{"compound": "wurtzite AlN", "system": "Ca_Al–B_Al complex, charge +1, spin 1, about C1 symmetry, nucleus: N with 3 Al at 1.90 to 1.92 Å and 1 Ca at 2.25 Å, 3.15 Å from the atom with the most spin", "method": "r2SCAN on HSE06 geometries", "¹⁴N NQCC [MHz]": 4.67, "spin-up minus spin-down electron count in the atom's Voronoi cell [electrons]": 0.685}
{"compound": "gas-phase dissociative ionization e⁻ + BMe2(SiMe3) → BMe(SiMe3) + CH3⁺ + 2 e⁻", "method": "B2GP-PLYP-D3(BJ)//ωB97X-D3(BJ)", "remark": "not checked against measurements", "0 K thermochemical threshold energy [eV]": 13.93}
{"compound": "Os", "space_group": "P6_3/mmc, No. 194", "system": "free-standing (11-20) slab, 3.01 nm thick,, 22 atomic layers, 300 K, current along [0001], by projection on atomic spheres", "method": "DFT (r2SCAN)", "remark": "magnetic here, unlike the bulk, perhaps spuriously; functionals differ widely on its moments", "layer-resolved ballistic conductance fraction (layer 1 from the top) [%]": 6.4, "layer-resolved ballistic conductance fraction (layer 2 from the top) [%]": 4.4, "layer-resolved ballistic conductance fraction (layer 3 from the top) [%]": 4.2, "layer-resolved ballistic conductance fraction (layer 4 from the top) [%]": 4.4, "layer-resolved ballistic conductance fraction (layer 5 from the top) [%]": 4.2, "layer-resolved ballistic conductance fraction (layer 6 from the top) [%]": 4.3}
{"compound": "amorphous HfO2 surface with F at an areal density of 6.7 atoms/nm²", "system": "O atom (bonded to H and C, and to Hf of the surface; donating an H bond to F) of intact adsorbed MeOH, coverage 0.84 per nm²", "method": "HSE06 ΔSCF on r2SCAN+rVV10 geometries", "remark": "its lab check passed, but had no case like this; one small patch, and a learned potential made the glass; the surface is metastable, as it has a lower form; a bond of the surface opens", "BE(O 1s) relative to E_vac of the surface prior to adsorption (single-line experimental calibration) [eV]": 539.56, "O 1s CLS relative to the substrate component [eV]": 3.94}
{"compound": "pristine Al(111) slab", "system": "band of the rock of CH2 bonded to C and Ru (mixed with the rock of CH3 bonded to C; C-C stretch of CH3 bonded to C; the higher in wavenumber of 2 such; one mode per cell) at the reacting site after the step Ru(dmbd)(CO)3 → Ru(dmbd)(CO)2* + CO* (dmbd = 2,3-dimethylbutadiene), 1.1 nm² cell", "method": "r2SCAN+rVV10", "remark": "not checked against measurements; the product may have lower forms", "IIR per cell (E ⊥ surface) [km/mol]": 0.6}
{"compound": "amorphous In-Zn mixed oxide with a molar In-to-Zn ratio of 1:5", "system": "O atom (bonded to 4 Zn at 1.92 to 2.16 Å), defect-free, quenched sample 3", "method": "r2SCAN with semicore states", "remark": "such values missed their lab check; a learned potential made the glass", "¹⁷O quadrupolar coupling constant C_Q [MHz]": 2.76}
{"compound": "Si(100)-2×1 slab with the dangling bond of every dimer atom saturated by one H", "system": "reaction Si-H* + GeBr4 → Si-GeBr3* + HBr (ligand exchange on a hydrogen-ended surface), 1.18 nm² cell", "method": "r2SCAN+rVV10", "remark": "not checked against measurements", "energy barrier relative to the adsorbed reactants [eV]": 1.58, "E(TS) − E(separated reactants) [eV]": 1.19, "reverse activation energy relative to the adsorbed products [eV]": 1.56, "overall ΔE‡ including the desorption step (greatest rise from any state to any that follows it) [eV]": 1.58}
{"compound": "pristine (111) facet of Ir", "system": "ordered monolayer of the phosphonic acid C12H24F3O3P (R-PO(OH)2 → RPO3H* + ½ H2, R = 12,12,12-trifluorododecyl), 3.93 molecules per nm², 1 per cell", "method": "rev-vdW-DF2", "remark": "not checked against measurements", "Φ_bare [eV]": 5.78}